scalar-relativistic r²SCAN run on isolated neutral Ca–Mn atom pair, lowest electronic state found, positive if the Mn end is positive finished: permanent dipole moment (PDM) at R = 1.1 Å = 1.00 D, permanent dipole moment (PDM) at R = 1.2 Å = 0.38 D, permanent dipole moment (PDM) at R = 1.3 Å = -0.32 D, permanent dipole moment (PDM) at R = 1.4 Å = -1.06 D, permanent dipole moment (PDM) at R = 1.5 Å = -4.53 D, permanent dipole moment (PDM) at R = 1.6 Å = -4.58 D
ωB97X-D3(BJ) run on gaseous Rh(cyclo[C(CHCH3)CHCHCHCH])(chd), chd: 1,3-cyclohexadiene finished: molecular dipole moment = 0.45 D
ωB97X-D3(BJ) run on gaseous MoO(OSi(CH3)(OSiH3)2)(OH)Br2 finished: molecular dipole moment = 3.82 D
ωB97M-V without VV10//ωB97X-D3(BJ) run on gaseous GaCl3(py), name: trichloro(pyridine)gallium finished: molecular dipole moment = 8.83 D
ωB97X-D3(BJ) run on gaseous Al(N(CH3)2)(CH3)Cl finished: molecular dipole moment = 2.26 D
scalar-relativistic r²SCAN run on isolated neutral Os–Bi atom pair, lowest electronic state found, positive if the Bi end is positive finished: permanent dipole moment (PDM) at R = 1 Å = 2.27 D, permanent dipole moment (PDM) at R = 1.1 Å = 1.58 D, permanent dipole moment (PDM) at R = 1.2 Å = 1.30 D, permanent dipole moment (PDM) at R = 1.3 Å = 1.36 D, permanent dipole moment (PDM) at R = 1.4 Å = 1.27 D, permanent dipole moment (PDM) at R = 1.5 Å = 1.25 D
ωB97X-D3(BJ) run on gaseous Hf(SiCl(OSiH3)2)Cp2Cl finished: molecular dipole moment = 4.86 D
ωB97M-V without VV10//ωB97X-D3(BJ) run on gaseous InCl(NH2), name: amidochloroindium finished: molecular dipole moment = 3.21 D